First-principles data

- C54 TiSi2(001) / 7 atomic planes of Ta-terminated rock-salt TaN(111) / C54 TiSi2(001) junction, bottom crystal first, 3:7:3 matched surface cells, up to 0.4% strain, close-packed rows rotated 18° in the second crystal and 18° from those in the third, indexed with a < b < c: GGA-PBEsol (remark: the same calculation in r2SCAN missed its lab check; an idealized interface; a lower structure may exist) work of adhesion between the TaN and the upper TiSi2 4.56 J/m²
- the bcc Mo(110) / D513 Ni2Al3(11-20) junction, listed from the bottom up, matched at 9:2 surface cells, strained by up to 1.9%, each crystal's close-packed rows turned from the last one's by 12°: RPBE (remark: the same calculation in r2SCAN missed its lab check; an idealized interface) work of adhesion between the lower Mo and the upper Ni2Al3 3.12 J/m²
- the coincidence interface of Si-terminated CoSi2(111) with Ru(0001), matched at 7:13 surface cells, rotated by 5.2°, Ru strained by 2% and 2%: GGA-PBEsol (remark: the same calculation in r2SCAN missed its lab check; an idealized interface) work of adhesion, W_ad 4.10 J/m²
- fcc Ir(111) / Pd3Si-terminated Fe2P-type Pd2Si(0001) junction, bottom-up sequence, lattice matching 16:3 (surface cells), largest strain 1.5%, in-plane rotation of close-packed rows 21° per successive crystal: RPBE (remark: the same calculation in r2SCAN missed its lab check; an idealized interface) work of adhesion between the lower Ir and the upper Pd2Si 2.47 J/m²